Computed values

Task: estimate the r2SCAN result for ordered Rb0.5K0.5Ba0.5Sr0.5Br3 [R3, no. 146].
Answer: static dielectric constant 6

Q: What does PBEsol give for ordered PbZr0.5Ti0.5O3 [Pm, no. 6]?
A: The static dielectric constant is 30.
As measured, PbZr0.5Ti0.5O3 (alloy) has a static permittivity of 1800.

Task: estimate the PBEsol result for Rb2SrCd2S4 [C2/m, no. 12] (-2% equibiaxial strain in (001)).
Answer: static dielectric constant 10

Task: estimate the r2SCAN result for PbSbO2Br [Cmcm, no. 63].
Answer: static dielectric constant 27

Q: What does r2SCAN give for PbMg4SeTe4 [I4/mmm, no. 139] (P = 2 GPa) (remark: doubtful)?
A: The static dielectric constant is 29.

Q: What does r2SCAN give for Sr2AlTaO6 [I4/m, no. 87]?
A: The static dielectric constant is 23.
In the lab, Sr(Al0.5Ta0.5)O3 (cubic, Fm-3m) shows a static permittivity of 11.78 (ordered).

Q: What does r2SCAN give for RhAsTe [P2_13, no. 198] (in the RhAsSe lattice) (remark: doubtful)?
A: The static dielectric constant is 24.

Q: What does PBEsol give for SiC2N4 [Pn-3m, no. 224] (P = 2 GPa)?
A: The static dielectric constant is 5.

Task: estimate the r2SCAN result for Sn2OFBr [Cmme] (+1.8% shear strain between [010] and [001]).
Answer: static dielectric constant 46

Q: What does r2SCAN+D3(BJ)-ATM give for Y2ZnGeO6 [R3]?
A: The static dielectric constant is 18.

Task: estimate the PBEsol result for Sn3SbO4F3 [R3, no. 146].
Answer: static dielectric constant 25

Task: estimate the PBEsol result for LiScAlBiO6 [R3, no. 146] (uniaxial strain ε = +3% along [1-100]) (remark: doubtful).
Answer: static dielectric constant 16

Q: What does PBEsol give for KGaH2 [Cmcm, no. 63] (remark: doubtful)?
A: The static dielectric constant is 10.

Q: What does r2SCAN give for ordered In0.2Al0.8P0.2As0.8 [R3m, no. 160] (uniaxial strain ε = +0.75% along [0001])?
A: The static dielectric constant is 11.

Task: estimate the r2SCAN result for SrO3 [Aea2, no. 41].
Answer: static dielectric constant 9

Task: estimate the PBEsol result for K2MgGeO4 [I-4, no. 82].
Answer: static dielectric constant 9

Task: estimate the PBEsol result for In3GaTeSeS2 [Pm] (remark: doubtful: it relaxed to a cell whose proportions differ from the given one's by over 8%).
Answer: static dielectric constant 26

Q: What does PBEsol give for Li2CdSnBr6 [R3]?
A: The static dielectric constant is 15.

Q: What does r2SCAN give for RaS [P63/mmc]?
A: The static dielectric constant is 11.

Q: What does r2SCAN give for Li2PbF6 [P-31m, no. 162]?
A: The static dielectric constant is 8.

Task: estimate the PBEsol result for Li2LaInO4 [I-42m, no. 121].
Answer: static dielectric constant 16

Task: estimate the PBEsol result for Mg2PbSe4 [I-42m] (remark: doubtful).
Answer: static dielectric constant 12

Q: What does r2SCAN give for ordered AgAlS0.5Se1.5 [C2, no. 5] (uniaxial strain ε = +1.2% along [100])?
A: The static dielectric constant is 8.

Q: What does PBEsol give for YIn2GaN4 [Pmm2, no. 25] (remark: doubtful)?
A: The static dielectric constant is 13.